Computed values

r2SCAN+rVV10 run on a shorted capacitor of tetragonal (P4mm) BaTiO3 (001) between Co-ended CoAl(001) electrodes, 16 cation planes thick, ending in TiO2 below and BaO above, CsCl-type CoAl strained to fit the film, abrupt single-domain model, polarized away from the top interface, at the interface that the polarization points toward (remark: not checked against measurements) finished: areal density of Ti(film)–Al(electrode) contacts = 6.4 per nm², shortest contact distance between film Ti and electrode Al atoms = 3.10 Å, mean interfacial bond length between film Ti and electrode Al = 3.10 Å